crystal	symmetry	method	L* (CIELAB colour)	colour parameter a*	b* value	colour coordinate C* (CIELAB)
tetragonal Ga2Ru3Mo	#123	r2SCAN	79	-2	0.00	2
monoclinic Zn2AgCa2	#15	r2SCAN	89	-1	4	4
Rh3Cu2Sb	P-3m1	r2SCAN	78	0.00	3	3
tetragonal ZnPt2Sc	#139	r2SCAN	77	3	2	4
ScRhGa4	Cmcm	r2SCAN	82	0.00	3	3
hexagonal Al3AuPdNiZr3	#174	r2SCAN	78	-1	2	3
tetragonal YLaAs2	#123	r2SCAN+rVV10	65	2	-2	2
monoclinic Ga3In2Mg4	#12	r2SCAN	93	0.00	0.00	0.00
hexagonal MnNbP	#189	r2SCAN	79	1	3	3
monoclinic ordered CoTe0.5Se1.5	#12	r2SCAN+rVV10	76	-1	-1	1
Th4P3N2	C2/m	r2SCAN	65	-1	-1	1
tetragonal Al4ZnFe3	#123	r2SCAN	78	1	-1	2
orthorhombic MoTiB3	#63	r2SCAN	78	2	3	4
orthorhombic Ru2Ni	#63	r2SCAN	88	1	1	1
tetragonal CuMg4Li3	#123	r2SCAN	89	3	2	3
tetragonal MoZr2B2	#127	r2SCAN	73	2	-4	5
cubic RhNbTa2	#225	r2SCAN	87	-3	2	3
tetragonal In3Te	#123	r2SCAN+rVV10	87	1	1	1
tetragonal IrTiSr	#129	r2SCAN	71	7	0.00	7
tetragonal Al2GaV	#139	r2SCAN	80	-2	1	2
monoclinic Cu2Mg2Y	#11	r2SCAN	82	1	4	5
monoclinic Ir2Y3Si4	#12	r2SCAN	73	5	8	9
Sc3PdGa2AlGe2	Amm2	r2SCAN	77	1	-1	1
monoclinic Bi2Nb	#12	r2SCAN+rVV10	79	0.00	0.00	0.00